{"compound": "MgSb4O8", "space_group": "P-1, No. 2", "method": "TM", "electron effective mass m* [m₀]": 1.18}
{"compound": "chalcopyrite zinc silicon diarsenide", "system": "uniaxial [001] strain of +1.2%", "method": "N12", "electron effective mass m* [m₀]": 0.07}